Simulation summary

Calculations on hexagonal InN (indium nitride) in No. 194 with PET-OMat-S (machine-learned potential) yield a Hill-averaged shear modulus G$_H$ of 33.95 GPa, an E$_{VRH}$ of 94.45 GPa, a total energy per atom referenced to the wurtzite (B4) structure of 374.8 meV atom⁻¹ and a Poisson's ratio from the Hill-averaged bulk and shear moduli of 0.391. Calculations on monoclinic Zn$_3$STe$_2$ in No. 8 (-1.5% biaxial strain in the (010) plane) with Stillinger-Weber (force field) yield a cell volume per atom of 25.1 Å3/atom. Calculations on tetragonal TaSbO$_5$ in No. 107 with DFT-LDA yield a calculated E$_g$ of 1.58 eV. Calculations on tetragonal ZrHfSi$_2$O$_8$ in No. 119 with DFT (PBE) yield an ε(0) of 13.0.